Calculated properties

According to r²SCAN, rhombohedral NaLuO2 (#166) has a conduction-band effective mass of 0.40 m_0.

According to r²SCAN+U, monoclinic MnGaPaO5 (#15) has an electron density-of-states effective mass of 31 m_0, an effective density of states in the conduction band at room temperature of 4.4e+21 per cm³, an energy of the next same-spin conduction band above the lowest conduction band of 0.00 eV, an effective hole mass of 3.1 m_0, a DOS effective mass m*_DOS (holes) of 4.1 m_0 and a N_V (300 K) of 2.1e+20 per cm³.